First-principles data

[DFT-r2SCAN] Li3CuF6 in P21/c: atomic volume = 9 Å³ per atom
[DFT-HSE06] Cs2SbF5 in I4mm: atomic volume = 25 Å³ per atom
[DFT-r2SCAN] LuMn6GaSn5 in P-6m2: atomic volume = 19 Å³ per atom
[DFT-HSE06] HfAs2O7 in R-3, No. 148: atomic volume = 17 Å³ per atom